First-principles data

| compound | case | functional | remark | electron capture cross section by direct multiphonon emission at room temperature for the defect in charge state -1 [cm²] | electron capture cross section by direct multiphonon emission at 150 K for the defect in charge state -1 [cm²] | electron capture cross section by direct multiphonon emission at 450 K for the defect in charge state -1 [cm²] | electron capture coefficient C_n at room temperature by direct multiphonon capture, initial charge state -1 [cm³/s] | local Arrhenius activation energy of the electron-capture cross-section σ_n at about 300 K, trap charge -1 before capture [eV] |
|---|---|---|---|---|---|---|---|---|
| anatase (titania) | vacancy on the Ti sublattice (V_Ti), spin-polarized, total moment 1 μB at charge state -1 and 0 μB at charge state -2, not the lowest-energy structure but a metastable one at charge state -2 | HSE06 + one-dimensional multiphonon theory | one charge is never the lowest (negative U); such values missed their lab check badly, and real capture can be far faster | 1.9e-16 | 1.8e-16 | 1.8e-16 | 2.4e-09 | 0.00 |